First-principles data

Q: What does r2SCAN+rVV10 give for Rb2ZnGeTe4 [C2/c]?
A: The V/N is 36.8 Å^3/atom.

Task: estimate the r2SCAN+rVV10 result for WSbOF9 [P4/n].
Answer: modulus of rigidity 21 GPa and modulus of elasticity in tension 51 GPa

Task: estimate the r2SCAN result for Nb2Ge [P-62m].
Answer: theoretical E<sub>gap</sub> 0.00 eV
As measured, Nb2Ge (phase not stated) has a band gap of 0 eV (a metal, no gap).

Q: What does Boltzmann equation in PET-MAD, on a structure that the potential relaxed and DFT didn't give for BN [No. 186] (temperature: 300, grain: 20)?
A: The relative weight of the Wigner coherence term in κ<sub>lat</sub> at room temperature (BTE with an ML interatomic potential) is 0.30 %, the four-phonon scattering rate normalized to the total rate for heat-carrying phonons at room temperature (BTE with MLP force constants) is 4.1 %, the MFP below which phonons contribute 50% of κ<sub>lat</sub> at room temperature (ML potential, BTE) is 250.1 nm, the phonon thermal conductivity along a at room temperature from the BTE with MLIP force constants is 46.53 W/m-K, the lattice thermal conductivity along the b axis at room temperature from the Boltzmann transport equation with a machine-learning potential is 46.53 W/m-K and the lattice thermal conductivity along [001] at room temperature obtained by solving the BTE with MLIP force constants is 156.73 W/m-K.
Experimentally, BN (hexagonal (α-BN), P63/mmc) has a thermal conductivity of 2.9 W/(m K) (along c). Experimentally, BN (hexagonal, P63/mmc) has a thermal conductivity of 585 W/(m K) (in the basal plane, bulk, boron-10 isotopically enriched).

Q: What does r2SCAN's bands fitted to HSE06's (with spin-orbit coupling) give for BiAuNa<sub>2</sub> [No. 63] (temperature: 600, bands: hse06, carriers: electrons, doping: 19)?
A: The HSE06 band gap of the underlying bands, including spin–orbit coupling is 0.39 eV.

Task: estimate the r2SCAN result for In<sub>2</sub>CdSiO<sub>6</sub> [No. 36].
Answer: B<sub>0</sub> 149 GPa

Task: estimate the r2SCAN result for WB<sub>6</sub>O<sub>12</sub> [No. 148].
Answer: V/N 14.1 Å^3/atom

Task: estimate the r2SCAN result for ZnNb<sub>2</sub>Zr<sub>2</sub> [No. 139].
Answer: V/N 19.2 Å^3/atom

Q: What does G₀W₀@r2SCAN, with spin-orbit coupling where it matters, at 300 K give for Ca<sub>2</sub>SiTeO<sub>7</sub> [No. 74] (start: r²SCAN, carriers: holes)?
A: The G0W0 hole density-of-states effective mass is 3.69 m_e.

Task: estimate the Boltzmann equation in the hybrid HSE06 result for NiGeO<sub>3</sub> [No. 148] (remark: without scattering by spins).
Answer: maximum-to-minimum directional phonon thermal conductivity ratio at room temperature from HSE06 1.1, HSE06 lattice thermal conductivity along the least conductive direction at room temperature 15.58 W/m-K and average lattice thermal conductivity at room temperature from the Boltzmann transport equation (HSE06) 16.94 W/m-K

Q: What does G0W0 with spin-orbit coupling give for Al<sub>2</sub>Ga<sub>2</sub>C<sub>3</sub> [No. 166]?
A: The theoretical E<sub>gap</sub> is 1.28 eV.

Task: estimate the r2SCAN+rVV10 result for AuAsTe [C2/c] (temperature: 300).
Answer: lattice thermal conductivity κ<sub>L</sub> in the c direction at room temperature from the phonon BTE with the r2SCAN functional 4.59 W/m-K

Task: estimate the r2SCAN result for Al<sub>6</sub>Mg<sub>5</sub>O<sub>14</sub> [No. 146].
Answer: magnetic moment per atom 0.00 μB per atom

Task: estimate the r2SCAN+rVV10 result for BiTlPt<sub>2</sub>Ra<sub>6</sub> [No. 174].
Answer: theoretical E<sub>gap</sub> 0.00 eV

Task: estimate the r2SCAN+U result for GaRhMo3O8 [Cc].
Answer: volumetric mass density 6.48 g/cm3 and energy relative to competing phases 178 meV per atom

Q: What does r2SCAN give for LiKC<sub>12</sub> [No. 191] (spin-orbit: if heavy)?
A: The logarithmically averaged phonon energy ħω_log is 53.1 meV, the intrinsic London penetration depth from r²SCAN, with any correction for spin-orbit coupling is 47 nm, the clean-limit coherence length (r2SCAN, with any SOC correction) is 115 nm, the superconducting gap variation across the Fermi surface (r2SCAN, SOC-corrected where applicable) is 58 % and the electron–phonon coupling constant times mean square phonon energy (r2SCAN, including any spin–orbit correction) is 6198 meV².

Task: estimate the r2SCAN result for the (010) face of ZnBaCl<sub>2</sub>F<sub>2</sub> [No. 36].
Answer: surface energy per unit area 0.21 J/m²

Task: estimate the r2SCAN+rVV10 result for the (001) face of HgAg<sub>2</sub>SiSe<sub>3</sub>S [No. 8] (remark: may be polar).
Answer: surface energy per unit area 0.83 J/m²

Q: What does r2SCAN give for the (001) face of GaSbTe [No. 62]?
A: The surface energy per unit area is 0.04 J/m².

Q: What does r2SCAN give for In<sub>2</sub>SeS [No. 160]?
A: The B<sub>0</sub> is 21 GPa.

Task: estimate the G₀W₀@r2SCAN result for TaMgN<sub>2</sub> [No. 194].
Answer: τ<sub>e</sub> at 2 eV (G₀W₀) 0.9 fs, hot-electron inelastic mean free path at 2 eV calculated with G0W0 0.5 nm, hot-electron inelastic mean free path at 5 eV calculated with G0W0 0.6 nm, G0W0 hole lifetime at 2 eV 5.8 fs and inelastic scattering length of holes at 2 eV in the G0W0 approximation 1.5 nm

Q: What does HSE06 give for Be<sub>3</sub>Li<sub>3</sub>As<sub>2</sub>P [No. 129]?
A: The theoretical E<sub>gap</sub> is 1.45 eV.

Q: What does r2SCAN give for ScWB4 [Pbam]?
A: The volumetric mass density is 7.61 g/cm3 and the energy of cohesion is 6.74 eV atom⁻¹.

Task: estimate the r2SCAN result for Al<sub>6</sub>Zn<sub>8</sub>Cu<sub>3</sub>Sr<sub>2</sub> [No. 166].
Answer: bulk resistivity at room temperature 18.9 uOhm cm